Computed values

Within HSE, the Ta_Zr–Cl_O center in m-ZrO2 (in its lowest form at each charge) (remark: the supercell may bias an open shell's anisotropy; not checked against measurements) is found to have a formation energy relative to the unstrained crystal at -1.5% hydrostatic volume strain, charge +1, Fermi energy at the valence band edge of 19 meV, a formation energy relative to the unstrained crystal at +1.5% hydrostatic volume strain, charge +1, Fermi energy at the valence band edge of -73 meV, a strain-induced shift in formation energy under -2% in-plane biaxial strain on (001), q = +1, EF = E_VBM of 347 meV, a strain-induced shift in formation energy under +2% in-plane biaxial strain on (001), q = +1, EF = E_VBM of -357 meV, a change in defect formation energy at -1% strain under uniaxial stress along [100], charge state +1, Fermi level at the VBM of -25 meV and a change in defect formation energy at +1% strain under uniaxial stress along [100], charge state +1, Fermi level at the VBM of 12 meV.